- KLiMnO2 (C2/m), spins ferromagnetic: r2SCAN electron effective mass 0.44 electron masses
- Cs3RbK2Bi2 (P3m1): HSE06 calculated band gap 0.40 eV
- Si2SbTe2Se (Pm): rVV10 lowest optical phonon at the zone centre (negative if imaginary) -30.93 cm⁻¹
- SiGe7 (P-4m2), +3% uniaxial strain along [001]: Tersoff (force field) energy relative to the unstrained cell 7.046 meV/atom, uniaxial stress, positive in tension 3.397 GPa
- VIrRhCo (Pmmm), at 4 GPa: r2SCAN lattice constant a 3.588 Å, lattice constant b 3.720 Å, lattice constant c 3.744 Å, density 13.46 g/cm³, mean distance to the nearest neighbour 2.584 Å, shortest distance from Co to its first shell of neighbours 2.584 Å
- C6Br4O6Ru2 (C2/m), at 8 GPa: r²SCAN+D3(BJ) volume 15.1 Å³ per atom
- Na2LiAg3C6 (R32): r2SCAN electron effective mass 0.41 electron masses
- MnIrCoSn (F-43m): PBEsol formation energy -0.11 eV per atom